trigonal ordered MgSe0.25Te0.75 (P3m1) (+1% biaxial strain in the (0001) plane) was studied in DFT (PBE), where its cell length a equals 4.564 Å, its unit cell dimension c equals 14.55 Å, its ρ equals 3.535 g/cm³, its average nearest-neighbor distance equals 2.737 Å, its distance from selenium to the closest atom in its first coordination shell equals 2.589 Å and its longest Se bond length in the first coordination shell equals 2.709 Å.
tetragonal Tc2Al (I4/mmm) (-1.5% uniaxial strain along [001]) was studied in PET-OMAD-S (machine-learned potential), where its volume per atom equals 14 Å3/atom.
Within GFN1-xTB (tight binding), rhombohedral ordered AlP0.75As0.25 (R3m) (-3% uniaxial strain along [1-100], other dimensions held) is found to have a total energy per atom referenced to zero strain of 7.840 meV per atom and an axial stress under uniaxial loading (tensile positive) of -4.000 GPa.
triclinic SrCo2Sn2O8 (P1) was studied in PBE+U, where its formation energy equals -1.8 eV/atom.
Li2CoGeO4 (P2/m) (-1% uniaxial strain along [010]) was studied in DFT (PBEsol), where its net magnetic moment μ equals 0.4 μB/atom.
orthorhombic BaHfInSi2 (Cmmm) was studied in PET-OMAD-S (machine-learned potential) (remark: without LO-TO splitting), where its highest Γ-point phonon frequency equals 427 cm^-1.
rhombohedral ordered Cd0.6Hg0.4S0.6Se0.4 (R3m) (-0.5% biaxial strain in the (0001) plane) was studied in Stillinger-Weber (force field), where its volume per atom equals 26 Å3/atom.
Experimentally, KI (rocksalt, Fm-3m) has a band gap of 6.0 eV. KI (Pm-3m) was studied in GW (G₀W₀@PBE), where its calculated band-gap energy equals 5.1 eV.
Within vdW-DF-C09, cubic LiIrGa2 (Fm-3m) (+3% biaxial strain in the (001) plane, other dimensions held) is found to have an electronic density of states near the Fermi level (within about 0.2 eV) of 0.430 states/eV per atom and an average Fermi velocity of 7.599 10⁵ m/s.
Within DFT (r2SCAN), orthorhombic ordered Cd0.5Zn0.5Te (Pmn21) (+2% biaxial strain in the (001) plane) is found to have a total energy per atom referenced to zero strain of 6.614 meV per atom and a ⟨σ∥⟩ (tension positive) of 1.684 GPa.
Within EAM (force field), rhombohedral NiCu3 (R-3m) is found to have a volume per atom of 12 Å3/atom.
Within DFT-LDA, orthorhombic ordered Ga0.5Al0.5P0.5Sb0.5 (Pmm2) is found to have a Voigt–Reuss–Hill shear modulus of 40.61 GPa, a Young's modulus E in the Hill approximation of 102.0 GPa, a VRH Poisson's ratio of 0.256, a calculated Vickers hardness (empirical relation) of 6.132 GPa and a longitudinal sound speed in the polycrystalline material of 5.322 km s⁻¹.